Calculated properties

RPBE gives a Ti monomer on Al(100) (remark: the same calculation in r2SCAN+rVV10 missed its lab check on metal adatoms; functionals disagree on its spin) an E_ads (vs. isolated atom, negative = bound) of -3.639 eV.